Computed values

[HSE06 with spin–orbit coupling] stannite-type Cu2ZnSnSe4: intrinsic carrier concentration at 300 K = 5.3e+13 cm⁻³, intrinsic carrier concentration at 600 K = 4.8e+16 cm⁻³